First-principles data

According to DFT-PBEsol, Hf2Mn3Al [P63/mmc] has a bulk modulus K of 189 GPa.
According to DFT-r2SCAN, NaGaH4 [I41/a] has a bulk modulus K of 19 GPa.
According to DFT-r2SCAN, WNiB [Pnma] has a bulk modulus K of 336 GPa.
According to DFT-r2SCAN, LaNi3Tc4O12 [Im-3] has a bulk modulus K of 222 GPa.